First-principles data

DFT (PBEsol) predicts that Cu substituting for Ni (site 2 of 2) in FeCoNiB3 (Cm) (1 in 6) has a density of states within about 0.4 eV of the Fermi energy of 0.480 states/eV per atom, a spin polarization around the Fermi energy of -4.14 %, a net magnetic moment of the simulation cell (spin only) of 3.35 Bohr magnetons and a largest local spin magnetic moment μ_spin of 0.685 Bohr magnetons.
hybrid DFT (HSE06) gives orthorhombic InZr3C (Cmcm) a density of states within about 0.4 eV of the Fermi energy of 0.472 states/eV per atom.
DFT (r2SCAN) predicts that phosphorus substituting for vanadium (P_V) (site 1 of 3) in monoclinic pentavanadium octasulfide (C2/m) (5% P-doped) has a density of states within about 0.4 eV of the Fermi energy of 0.373 states/eV per atom, a spin polarization around the Fermi energy of 82.95 %, a net magnetic moment of the simulation cell (spin only) of 34 Bohr magnetons and a largest local spin magnetic moment μ_spin of 1.967 Bohr magnetons.
r²SCAN+rVV10+SOC gives silicon substituting for aluminum (SiAl) (site 3 of 4) in trigonal Al8Hf3Sc (P3m1) (site fraction 1/24) a density of states within about 0.4 eV of the Fermi energy of 0.359 states/eV per atom.